1. ferroelectric orthorhombic HfO2, (Ti_{Hf}–Al_{Hf}) defect complex: r2SCAN binding energy for Al_{Hf}^{×} + Ti_{Hf}^{×} ⇌ (Al_{Hf}–Ti_{Hf})^{×} (positive means attraction) 0.18 eV, binding energy for Al_{Hf}′ + Ti_{Hf}^{×} ⇌ (Al_{Hf}–Ti_{Hf})′ (positive means attraction) 0.19 eV, binding energy for Al_{Hf}′ + Ti_{Hf}′ ⇌ (Al_{Hf}–Ti_{Hf})′′ (positive means attraction) -0.08 eV, binding energy for Al_{Hf}′ + Ti_{Hf}′′ ⇌ (Al_{Hf}–Ti_{Hf})′′′ (positive means attraction) -0.19 eV
2. β-Ga2O3 [C2/m], (Si_{Ga}–F_{O}) defect complex: HSE06 binding energy for Fermi level at the host's own trapped hole's level (positive means attraction) -0.72 eV, binding energy for E_F = E_v + E_g/2 (positive means attraction) -0.72 eV, binding energy for n-type limit, E_F = E_c (positive means attraction) -0.72 eV, binding energy for neutral defects (positive means attraction) -0.72 eV
3. baddeleyite (ZrO2), (Sc_{Zr}–Ga_{Zr}) defect complex: r2SCAN binding energy for Ga_{Zr}′ + Sc_{Zr}′ ⇌ (Ga_{Zr}–Sc_{Zr})′′ (positive means attraction) -0.10 eV
4. corundum (Al2O3), (Ti_{Al}–Ga_{Al}) defect complex: r2SCAN (remark: some electrons of Ga_Al(-2) may be the host's own) binding energy for Ga_{Al}′′ + Ti_{Al}′ ⇌ (Ga_{Al}–Ti_{Al})′′′ (positive means attraction) -0.41 eV
5. HfZrO4 [Pc], (Si_{Hf}–Al_{Zr}) defect complex, atomically ordered alloy: r2SCAN binding energy for Al_{Zr}′ + Si_{Hf}^{•} ⇌ (Al_{Zr}–Si_{Hf})^{×} (positive means attraction) 0.65 eV, binding energy for Al_{Zr}′ + Si_{Hf}^{×} ⇌ (Al_{Zr}–Si_{Hf})′ (positive means attraction) 0.55 eV
6. α-quartz SiO2 [P3221], Hf on Si's site next to interstitial F: HSE06 (remark: the host may rearrange around Hf_Si–F_i(0); Hf_Si–F_i can rearrange into a lower defect; F_i can rearrange into a lower defect) binding energy for neutral defects (positive means attraction) 0.81 eV
7. 4H-SiC [P63mc], Al on Si's site next to interstitial O: r2SCAN binding energy for Al_{Si}′ + O_{i}^{•} ⇌ (Al_{Si}–O_{i})^{×} (positive means attraction) 1.24 eV, binding energy for Al_{Si}′ + O_{i}^{×} ⇌ (Al_{Si}–O_{i})′ (positive means attraction) 0.20 eV, binding energy for Al_{Si}′ + O_{i}′′ ⇌ (Al_{Si}–O_{i})′′′ (positive means attraction) -0.64 eV
8. AlN, (Li_{Al}–Hf_{Al}) defect complex: HSE06 binding energy for Hf_{Al}^{•} + Li_{Al}^{×} ⇌ (Hf_{Al}–Li_{Al})^{•} (positive means attraction) 0.43 eV, binding energy for Hf_{Al}^{•} + Li_{Al}′ ⇌ (Hf_{Al}–Li_{Al})^{×} (positive means attraction) 0.84 eV, binding energy for Hf_{Al}^{•} + Li_{Al}′′ ⇌ (Hf_{Al}–Li_{Al})′ (positive means attraction) 1.37 eV
9. GaN, (S_{N}–C_{N}) defect complex: HSE06 binding energy for E_F = E_v + E_g/2 (positive means attraction) 0.48 eV, binding energy for n-type limit, E_F = E_c (positive means attraction) 0.48 eV, binding energy for neutral defects (positive means attraction) 2.89 eV